| crystal | symmetry | system | functional | remark | result |
|---|---|---|---|---|---|
| InGaZnO4 | P2/m | Al on Ga's site next to interstitial F, Ga and Zn ordered in rows, charge 0, spin 1/2, about C1 symmetry, nucleus: F with 1 Al at 1.78 Å and 2 Zn at 1.97 to 2.13 Å, part of the defect, 2.18 Å from the atom with the most spin | PBEsol on HSE06 geometries | in a test radical the isotropic part was over 25% off the all-electron value | ¹⁹F isotropic hyperfine interaction A_iso 24.1 MHz; anisotropic hf coupling A_aniso of ¹⁹F (A∥ = A_iso + 2A_aniso) 107 MHz |
| AlH2(CH3CH(CH3)O) on the Al-termination of Al3Ti(110) | - | - | rev-vdW-DF2 | - | r(C–O) within the adsorbate 1.46 Å; maximum Al-H bond length within the adsorbate 1.83 Å |
| amorphous 3:2:1 indium-gallium-zinc oxide | - | Ga atom (bonded to 5 O at 1.85 to 2.00 Å), pristine, quenched model 2 | r2SCAN with semicore states | such values missed their lab check; a learned potential made the glass | ⁷¹Ga quadrupole coupling C_Q (eQV_zz/h) 19.2 MHz |
| aqueous-phase hydrolysis of the Si-C linkage by H3O⁺ in the Si(OSiH3)(OH)2-CH3 cluster representing a low-κ organosilicate dielectric | - | plus 3 explicit H2O, etchant conc. 1 M, proceeding directly with no adduct on a path other than the lowest found | r2SCAN-D4/SMD//B3LYP-D4 | this method missed its lab check; probably too high, as the hydronium must stay beside the bond | Gibbs energy of activation at 25 °C taken as the largest increase from the reactants or any preceding minimum 174.1 kJ mol⁻¹ |
| Hf0.5Zr0.5O2 (polar orthorhombic Pca2₁) doped with Sc on 12.5% of the cation sublattice and charge-balanced by vacancies on 3.12% of O sites | - | film orientation (111), biaxial strain -2%, alloy model: one Hf14Zr14Sc4O62 SQS, domain state: single, tensor axes: 1 = long axis, 3 = P direction from the fluorite reference | r2SCAN+rVV10 | not checked against measurements; the polar phase is strongly distorted | elastic tensor component C11 367 GPa; elastic tensor component C22 428 GPa; elastic tensor component C33 443 GPa; elastic tensor component C23 151 GPa; elastic tensor component C13 130 GPa; elastic tensor component C12 164 GPa |
| α-quartz silica | - | fluorine–zirconium complex (F(O)–Zr(Si)), charge +1, C1 symmetry, local vibrational mode: the only one, mainly a stretch of Si-F, in a phonon gap | r2SCAN | - | fractional contribution of the defect's fluorine atom to the kinetic energy of the mode 0.32; mode KE fraction on one Si (1.58 Å from defect F) 0.31; mode KE fraction on one nearby O 0.13; mode KE fraction on one nearby Si 0.07; vibration angle of the defect's F atom with respect to the c-axis 70 deg |
| native copper oxide modeled as Cu2O(100) with 5.6 bridging OH nm⁻² | - | reaction O-H* + HfI4 → O-HfI3* + HI, supercell area 1.43 nm², p_gas = 10 Pa | transition-state theory on r2SCAN+rVV10 | this method missed its lab check on sticking probabilities; includes a rearrangement of the surface; with estimated vibrations | log₁₀ of the Arrhenius prefactor for the surface reaction starting from the adsorbed state, in s⁻¹, at 250 °C 12.4; lg(k/s⁻¹) for the reaction starting from the adsorbed state, 250 °C 2.4 |
| clean Si(001)-(2×1) surface | - | band of the As-H stretch of AsH2 bonded to Si (the lower in wavenumber of 2 such; one mode per cell) at the reacting site after the step AsH3(g) → AsH2* + H* (at the two atoms of one dimer (bare Si and bare Ge)), 2.4 nm² supercell | r2SCAN+rVV10 | the product may have lower forms | d_avg of the bonds involved in the stretching mode 1.527 Å; Cartesian force constant of the bonded pair projected onto the bond axis 16.1 eV/Å² |